With r²SCAN+U+rVV10, we obtain for MnCoO4 (Pmc2_1) an rms displacement of Co along the a axis at 298 K of 0.053 angstrom, a r.m.s. amplitude of vibration of cobalt parallel to the b axis at 298 K of 0.055 angstrom, a root-mean-square displacement of cobalt along the c axis at 298 K of 0.090 angstrom, an rms displacement of Mn along the a axis at 298 K of 0.055 angstrom, a r.m.s. amplitude of vibration of manganese parallel to the b axis at 298 K of 0.056 angstrom and a root-mean-square displacement of manganese along the c axis at 298 K of 0.093 angstrom.